{"formula": "gas-phase reaction RuCp2 + Si(OCH3)(OSiH3)3 → Ru(CH3O)Cp + Si(OSiH3)3(cyclo[CHCHCHCHCH])", "case": "second reactant: a molecular model of a methoxy group; surface modeled: silica", "xc": "transition-state theory with Eckart tunneling on ωB97M-V//ωB97X-D3(BJ)", "remark": "not checked against measurements; another of the model's groups binds in the highest saddle, which may lie too low; a lower saddle may exist", "base-10 logarithm of the limiting high-pressure rate constant k∞ in cm³ molecule⁻¹ s⁻¹ at 100 °C": -59.9, "base-10 logarithm of the limiting high-pressure rate constant k∞ in cm³ molecule⁻¹ s⁻¹ at 200 °C": -50.8, "base-10 logarithm of the limiting high-pressure rate constant k∞ in cm³ molecule⁻¹ s⁻¹ at 300 °C": -44.8, "base-10 logarithm of the limiting high-pressure rate constant k∞ in cm³ molecule⁻¹ s⁻¹ at 400 °C": -40.6}
{"formula": "β-Ga2O3", "sg": "C2/m", "case": "Zr on Ga's site next to a vacancy of Ga, on the Ga site with 4 O neighbours at a mean 1.84 Å and the Ga site with 4 O neighbours at a mean 1.84 Å, net spin 2 μB at charge +2 and 1 μB at charge +1", "xc": "HISS", "remark": "the same atoms are lower as another defect; one charge is never the lowest (negative U); the pair isn't bound at some charges", "total mass-weighted distortion ΔQ (+2/+1) [amu^½ Å]": 6.86, "largest single-atom relaxation between charge states +2 and +1 [Å]": 0.67}
{"formula": "reaction Mo(cyclo[CCHCHCHCH])(Cp)* → Mo(Cp)* + cyclo[CCHCHCHCH]* on Mo/Si-terminated tetragonal MoSi2(110)", "xc": "RPBE//rev-vdW-DF2", "remark": "an adsorbate's ring lies on the surface, and has nearly left its metal; the saddle has no imaginary mode on a rigid slab", "activation barrier relative to the adsorbed reactant [eV]": 0.85}
{"formula": "amorphous oxide with a metal composition of In:Ga:Zn = 1:3:6", "case": "O atom (bonded to 2 Ga and 1 Zn; 2.73 Å from the defect) at interstitial H (charge -1; as H on metal; nearest metals Zn at 1.7 Å, Ga at 1.9 Å, Zn at 2.1 Å, Ga at 2.4 Å and Zn at 2.9 Å)", "xc": "r2SCAN", "remark": "such values missed their lab check; a learned potential made the glass; usually not the lowest form at this charge", "¹⁷O quadrupolar coupling constant C_Q [MHz]": 5.63, "electric-field-gradient (EFG) asymmetry η": 0.22}
{"formula": "amorphous oxide of In and Zn in the atomic ratio 2:1", "case": "In atom (bonded to 6 O; 3.31 Å from the defect) at interstitial H (charge -1; as a hydroxyl; nearest metals Zn at 2.2 Å, In at 2.3 Å, In at 2.4 Å, In at 2.6 Å and Zn at 2.7 Å)", "xc": "r2SCAN", "remark": "such values missed their lab check, which had only other elements; a learned potential made the glass; it may ionize in a larger cell; metals trap two of the electrons, and in HSE06 such forms are almost never as stable as charge +1; includes a lasting rearrangement of the glass", "¹¹⁵In quadrupolar coupling constant C_Q [MHz]": -109, "electric-field-gradient (EFG) asymmetry η": 0.60}
{"formula": "reaction SiHCl3* → SiCl3* + H* on Si-terminated ZrSi2(021) (axes c < a < b)", "xc": "rev-vdW-DF2", "remark": "not checked against measurements", "reaction energy for separately adsorbed reactants and products [eV]": -1.28}
{"formula": "hydroxylated (101) face of α-cristobalite SiO2 with 4.9 OH nm⁻² present as single silanols", "case": "band of the symmetric Ru-C stretch of CH bonded to two C and Ru (one mode per cell) at the reacting site before the step O-Ru(C5H5)* + HCOOH → O-Ru(O2CH)* + CpH (earlier: RuCp2 binds at O-H and loses Cp as CpH), cell area 1.6 nm²", "xc": "PBEsol", "remark": "not checked against measurements; less sure, as it couples to atoms that were held; rough, from few k-points", "sum of the two in-plane components of the infrared intensity per cell [km/mol]": 8.0}
{"formula": "cubic Si", "sg": "#227", "case": "Pb_Si at the 90° Shockley partial, Burgers vector 1/6⟨112⟩, line along ⟨110⟩, glide plane (111), core structure: glide set, with the single-period reconstruction, one defect per 15.4 Å of line", "xc": "HSE06 on r²SCAN geometries", "remark": "the same calculation in r2SCAN missed its lab check", "binding energy to the dislocation in charge state 0 (positive = attractive) [eV]": 0.60}
{"formula": "HCl(ads) → Cl(ads) + H(ads) on IrSi(011) (Si termination, axes b < a < c) with 10.2 P nm⁻² preadsorbed", "case": "surface cell area 1.57 nm²", "xc": "harmonic transition-state theory on optB88-vdW//rev-vdW-DF2", "remark": "the same calculation in rev-vdW-DF2 missed its lab check on clean surfaces' barriers; the surface itself rearranges; the layer rearranges into a higher form than its reference, and a lower one may exist; an adsorbed state may be short-lived", "log₁₀(k_−1/s⁻¹), reverse step, per site with θ = 1 for each reacting adsorbate, T = 300 °C": 7.5}
{"formula": "amorphous oxide of In and Ga in the atomic ratio 1:5", "case": "In atom (bonded to 6 O; 3.65 Å from the defect) at interstitial H (charge -1; as a hydroxyl; nearest metals Ga at 2.3 Å, Ga at 2.8 Å, Ga at 2.8 Å, Ga at 2.8 Å and Ga at 3.2 Å)", "xc": "r2SCAN", "remark": "not checked against measurements; a learned potential made the glass; the structure isn't a minimum in HSE06; metals trap two of the electrons, and in HSE06 such forms are almost never as stable as charge +1; without the cell's charged background, about 0.2 eV higher per unit of positive charge; with the core hole its sign may differ", "initial-state ΔBE(In 1s) vs. the In mean in the defect-free film [eV]": -0.01, "In 1s binding energy shift in the initial-state approximation, relative to the same atom without the defect [eV]": 0.09}
{"formula": "WF6-adsorbed graphite(0001)", "case": "not dissociated, surface concentration 0.77E14 cm-2", "xc": "RPBE-D3//r²SCAN+rVV10", "remark": "not checked against measurements", "electronic adsorption energy ΔE_ads, exothermic negative [eV]": -0.39}
{"formula": "H at an interstitial site in amorphous Sn-Zn oxide (Sn:Zn = 2:1 at. ratio)", "xc": "HSE06 (relaxed in HSE06)", "remark": "a learned potential made the glass; probably too shallow; leaves out levels buried in the valence band", "σ(occupied KS H level) over sites, q = -1 [eV]": 0.11}